r2SCAN+rVV10 gives SrI2·6H2O (P321) an occupation n_2p per O atom of 5.0, a DOS-weighted average of E − E_VBM over occupied O 2p states of -5.28 eV, an occupation n_1s per H atom of 0.4, a DOS-weighted average of E − E_VBM over occupied H 1s states of -8.04 eV, an occupation n_5p per I atom of 5.6 and a DOS-weighted average of E − E_VBM over occupied I 5p states of -1.10 eV. r2SCAN predicts that ScMg4Zr (Pmmm, No. 47) has an occupation n_3d per Sc atom of 2.1, a centre of gravity of the occupied Sc 3d states with respect to the Fermi energy of -0.95 eV, an occupation n_4d per Zr atom of 3.6 and a centre of gravity of the occupied Zr 4d states with respect to the Fermi energy of -1.21 eV. r2SCAN gives La6Ag2AuC (P21/c) an occupation n_5d per Au atom of 9.5, a centre of gravity of the occupied Au 5d states with respect to the Fermi energy of -5.21 eV, an occupation n_2p per C atom of 3.1 and a centre of gravity of the occupied C 2p states with respect to the Fermi energy of -1.96 eV. r2SCAN predicts that ordered Ti2Te2.5S0.5 (C2/m, No. 12) has an occupation n_3p per S atom of 4.5 and a centre of gravity of the occupied S 3p states with respect to the Fermi energy of -6.23 eV. r2SCAN predicts that LaIrPO (P4/nmm, No. 129) has an occupation n_5d per La atom of 1.4, a centre of gravity of the occupied La 5d states with respect to the Fermi energy of -4.55 eV, an occupation n_4f per La atom of 0.2, a centre of gravity of the occupied La 4f states with respect to the Fermi energy of -3.58 eV, an occupation n_5d per Ir atom of 7.8 and a centre of gravity of the occupied Ir 5d states with respect to the Fermi energy of -4.32 eV. r2SCAN+rVV10 predicts that C20H12AgN3O3 (P-1, No. 2) has an occupation n_4d per Ag atom of 9.9, a DOS-weighted average of E − E_VBM over occupied Ag 4d states of -1.59 eV, an occupation n_2p per C atom of 2.8, a DOS-weighted average of E − E_VBM over occupied C 2p states of -5.07 eV, an occupation n_2p per O atom of 4.5 and a DOS-weighted average of E − E_VBM over occupied O 2p states of -3.32 eV. r2SCAN gives AlSbO4 (Cmmm) an occupation n_2p per O atom of 5.1 and a DOS-weighted average of E − E_VBM over occupied O 2p states of -3.11 eV. r2SCAN predicts that ZrMnGe2 (P4/nmm, No. 129) has an occupation n_4d per Zr atom of 3.2, a centre of gravity of the occupied Zr 4d states with respect to the Fermi energy of -2.60 eV, an occupation n_3d per Mn atom of 5.6, a centre of gravity of the occupied Mn 3d states with respect to the Fermi energy of -3.44 eV, an occupation n_4s per Ge atom of 1.4 and a centre of gravity of the occupied Ge 4s states with respect to the Fermi energy of -8.98 eV. r2SCAN predicts that NaGeSbO5 (C2/c, No. 15) has an occupation n_4s per Ge atom of 0.5, a DOS-weighted average of E − E_VBM over occupied Ge 4s states of -7.19 eV, an occupation n_4p per Ge atom of 1.0, a DOS-weighted average of E − E_VBM over occupied Ge 4p states of -3.98 eV, an occupation n_5s per Sb atom of 0.7 and a DOS-weighted average of E − E_VBM over occupied Sb 5s states of -8.23 eV. r2SCAN+rVV10 predicts that C7H14F3O3STe2 (P-1, No. 2) has an occupation n_2p per C atom of 2.9, a DOS-weighted average of E − E_VBM over occupied C 2p states of -5.13 eV, an occupation n_1s per H atom of 0.7, a DOS-weighted average of E − E_VBM over occupied H 1s states of -5.31 eV, an occupation n_2p per O atom of 4.8 and a DOS-weighted average of E − E_VBM over occupied O 2p states of -4.00 eV. r2SCAN predicts that W2FeNi6 (C2/m, No. 12) has an occupation n_5d per W atom of 5.1, a centre of gravity of the occupied W 5d states with respect to the Fermi energy of -3.60 eV, an occupation n_3d per Fe atom of 6.8, a centre of gravity of the occupied Fe 3d states with respect to the Fermi energy of -2.77 eV, an occupation n_3d per Ni atom of 8.8 and a centre of gravity of the occupied Ni 3d states with respect to the Fermi energy of -2.28 eV. r2SCAN+rVV10 gives Fr6Te2Se (Immm, No. 71) an occupation n_5s per Te atom of 1.9, a DOS-weighted average of E − E_VBM over occupied Te 5s states of -9.01 eV, an occupation n_5p per Te atom of 5.3, a DOS-weighted average of E − E_VBM over occupied Te 5p states of -0.36 eV, an occupation n_4p per Se atom of 5.4 and a DOS-weighted average of E − E_VBM over occupied Se 4p states of -0.33 eV. r2SCAN predicts that Rb2BaThO4 (P2/m, No. 10) has an occupation n_5f per Th atom of 0.7, a DOS-weighted average of E − E_VBM over occupied Th 5f states of -1.01 eV, an occupation n_2p per O atom of 5.1 and a DOS-weighted average of E − E_VBM over occupied O 2p states of -1.27 eV. r2SCAN gives CaSiAs2 (I-42d, No. 122) an occupation n_3p per Si atom of 2.5, an occupation n_4s per As atom of 1.6, a DOS-weighted average of E − E_VBM over occupied As 4s states of -10.95 eV, an occupation n_4p per As atom of 4.1 and a DOS-weighted average of E − E_VBM over occupied As 4p states of -2.84 eV. r2SCAN gives ZrZnGa6 (Cmmm) an occupation n_4p per Ga atom of 2.0 and a centre of gravity of the occupied Ga 4p states with respect to the Fermi energy of -3.98 eV. r2SCAN+rVV10 predicts that Sc6Bi2Sb3Te (C2/m, No. 12) has an occupation n_5s per Sb atom of 1.6, a centre of gravity of the occupied Sb 5s states with respect to the Fermi energy of -9.81 eV, an occupation n_5p per Sb atom of 4.0, a centre of gravity of the occupied Sb 5p states with respect to the Fermi energy of -2.94 eV, an occupation n_5s per Te atom of 1.7 and a centre of gravity of the occupied Te 5s states with respect to the Fermi energy of -12.56 eV. r2SCAN gives KLa9Si6O26 (P3, No. 143) an occupation n_3p per Si atom of 0.9, a DOS-weighted average of E − E_VBM over occupied Si 3p states of -3.77 eV, an occupation n_2p per O atom of 4.9 and a DOS-weighted average of E − E_VBM over occupied O 2p states of -2.08 eV. r2SCAN gives MgRh6Si4 (P-6m2, No. 187) an occupation n_4d per Rh atom of 8.4, a centre of gravity of the occupied Rh 4d states with respect to the Fermi energy of -2.94 eV, an occupation n_3p per Si atom of 2.7 and a centre of gravity of the occupied Si 3p states with respect to the Fermi energy of -4.35 eV. r2SCAN predicts that NbNi6Al (P4/mmm, No. 123) has an occupation n_4d per Nb atom of 4.4, a centre of gravity of the occupied Nb 4d states with respect to the Fermi energy of -3.72 eV, an occupation n_3d per Ni atom of 8.8, a centre of gravity of the occupied Ni 3d states with respect to the Fermi energy of -2.27 eV, an occupation n_3p per Al atom of 2.5 and a centre of gravity of the occupied Al 3p states with respect to the Fermi energy of -4.41 eV. r2SCAN+rVV10 gives CaYInCl6 (P-31c, No. 163) an occupation n_4d per Y atom of 1.6, an occupation n_5s per In atom of 2.0, a DOS-weighted average of E − E_VBM over occupied In 5s states of -1.79 eV, an occupation n_5p per In atom of 0.7, an occupation n_3p per Cl atom of 5.5 and a DOS-weighted average of E − E_VBM over occupied Cl 3p states of -2.80 eV. r2SCAN+U gives LuCrO4 (I4_122, No. 98) an occupation n_5d per Lu atom of 1.1, a DOS-weighted average of E − E_VBM over occupied Lu 5d states of -4.71 eV, an occupation n_4f per Lu atom of 14, a DOS-weighted average of E − E_VBM over occupied Lu 4f states of -3.42 eV, an occupation n_3d per Cr atom of 3.9 and a DOS-weighted average of E − E_VBM over occupied Cr 3d states of -4.94 eV. r2SCAN predicts that Fr2MgH4 (I4/mmm) has an occupation n_1s per H atom of 1.7 and a DOS-weighted average of E − E_VBM over occupied H 1s states of -1.21 eV. r2SCAN predicts that Y4Pd3Ga (Pmm2, No. 25) has an occupation n_4p per Ga atom of 2.5 and a centre of gravity of the occupied Ga 4p states with respect to the Fermi energy of -1.89 eV. r2SCAN gives TiTa2Si2 (P4/mbm) an occupation n_3d per Ti atom of 2.9, a centre of gravity of the occupied Ti 3d states with respect to the Fermi energy of -2.01 eV, an occupation n_5d per Ta atom of 4.3, a centre of gravity of the occupied Ta 5d states with respect to the Fermi energy of -2.91 eV, an occupation n_3p per Si atom of 2.9 and a centre of gravity of the occupied Si 3p states with respect to the Fermi energy of -4.38 eV. r2SCAN+rVV10 predicts that K2SrCu2Cl6 (C2/m, No. 12) has an occupation n_3p per K atom of 6.0, a DOS-weighted average of E − E_VBM over occupied K 3p states of -13.62 eV, an occupation n_3d per Cu atom of 9.8, a DOS-weighted average of E − E_VBM over occupied Cu 3d states of -0.81 eV, an occupation n_3p per Cl atom of 5.7 and a DOS-weighted average of E − E_VBM over occupied Cl 3p states of -3.71 eV. r2SCAN predicts that Ag3CrO6 (Cmc2_1, No. 36) has an occupation n_4d per Ag atom of 9.4, a centre of gravity of the occupied Ag 4d states with respect to the Fermi energy of -3.30 eV, an occupation n_3d per Cr atom of 3.9, a centre of gravity of the occupied Cr 3d states with respect to the Fermi energy of -4.93 eV, an occupation n_2p per O atom of 4.8 and a centre of gravity of the occupied O 2p states with respect to the Fermi energy of -3.68 eV. r2SCAN predicts that FeRh2Pt6 (P42/mnm) has an occupation n_3d per Fe atom of 6.4, a centre of gravity of the occupied Fe 3d states with respect to the Fermi energy of -3.85 eV, an occupation n_4d per Rh atom of 8.2, a centre of gravity of the occupied Rh 4d states with respect to the Fermi energy of -2.65 eV, an occupation n_5d per Pt atom of 8.9 and a centre of gravity of the occupied Pt 5d states with respect to the Fermi energy of -3.58 eV. r2SCAN predicts that CaAuIn5 (P4/mmm, No. 123) has an occupation n_5d per Au atom of 9.5, a centre of gravity of the occupied Au 5d states with respect to the Fermi energy of -5.48 eV, an occupation n_5s per In atom of 1.3, a centre of gravity of the occupied In 5s states with respect to the Fermi energy of -5.40 eV, an occupation n_5p per In atom of 2.1 and a centre of gravity of the occupied In 5p states with respect to the Fermi energy of -3.28 eV. r2SCAN gives ordered Cu3In0.5Ga0.5 (Pmm2, No. 25) an occupation n_3d per Cu atom of 9.7, a centre of gravity of the occupied Cu 3d states with respect to the Fermi energy of -3.30 eV, an occupation n_5s per In atom of 1.3, a centre of gravity of the occupied In 5s states with respect to the Fermi energy of -6.58 eV, an occupation n_5p per In atom of 2.8 and a centre of gravity of the occupied In 5p states with respect to the Fermi energy of -3.79 eV. r2SCAN gives CaHf5N6 (C2/m) an occupation n_5d per Hf atom of 2.3, a centre of gravity of the occupied Hf 5d states with respect to the Fermi energy of -4.64 eV, an occupation n_2p per N atom of 4.2 and a centre of gravity of the occupied N 2p states with respect to the Fermi energy of -5.33 eV. r2SCAN predicts that Ba2CrH7 (C2/c) has an occupation n_5p per Ba atom of 6.0, a DOS-weighted average of E − E_VBM over occupied Ba 5p states of -11.45 eV, an occupation n_3d per Cr atom of 4.9, a DOS-weighted average of E − E_VBM over occupied Cr 3d states of -0.81 eV, an occupation n_1s per H atom of 1.5 and a DOS-weighted average of E − E_VBM over occupied H 1s states of -1.56 eV. r2SCAN predicts that Ca3Ag2AuIn3 (P-62m, No. 189) has an occupation n_5p per In atom of 2.7 and a centre of gravity of the occupied In 5p states with respect to the Fermi energy of -2.30 eV.